Compound, Functional, Result
the gas-phase oxidative addition Rh(CH2CHCH2)(CO) + H2S → RhH(CH2CHCH2)(SH)(CO), ωB97X-D3(BJ), Hirshfeld charge of Rh in the first reactant 0.19 e; reacting S-H bond distance in reactant 2 1.34 angstrom; S–H Mayer bond order in the second reactant (reacting bond) 0.99; Hirshfeld partial charge on the S atom of the second reactant -0.13 e
homogeneous gas reaction in which Rh(CH2CHCH2)(CO) oxidatively adds GeH4 to afford RhH(CH2CHCH2)(GeH3)(CO), ωB97X-D3(BJ), Hirshfeld charge of Rh in the first reactant 0.19 e; reacting Ge-H bond distance in reactant 2 1.53 angstrom; Ge–H Mayer bond order in the second reactant (reacting bond) 0.96; Hirshfeld partial charge on the Ge atom of the second reactant 0.24 e